r²SCAN+D4 run on Sb2TeSe2 (P-3c1) finished: E_f = -0.18 eV atom⁻¹
r2SCAN run on Sr₄Te₃ (R3̄m) finished: E_f = -1.69 eV atom⁻¹
r²SCAN+rVV10 run on BaBe₂Sb₂ (P3̄m1) finished: E_f = -0.41 eV atom⁻¹
DD-RSH-CAM with spin-orbit coupling run on ZnBe₃Te₄ (I4̄2m) finished: theoretical bandgap = 2.64 eV
r²SCAN+U run on CdI2-type nickel dioxide finished: bulk modulus B0 = 64 GPa
r2SCAN run on KBaSr₂CdAsS₃ (Pm) finished: magnetization M = 0.00 μ_B/atom
r²SCAN+rVV10 run on Ba₂NI (R3̄m) finished: E_f = -1.31 eV atom⁻¹
r2SCAN run on Li₆Zn₆V₅SbO₂₄ (P1), neutral oxygen monovacancy, μ_O at the O-rich limit finished: E_f = 2.18 eV
r2SCAN run on HfTi₂Ga (Cmcm) finished: theoretical bandgap = 0.00 eV
r2SCAN run on Hf₂V₃N₅(010) slab (C2/m) finished: work function φ = 2.57 eV
HSE06 run on Ac₂Si₂S₇ (P1̄) finished: E_f = -1.57 eV atom⁻¹
r2SCAN run on CaBi2Ta2O9 (Cmc21) finished: magnetization M = 0.00 μ_B/atom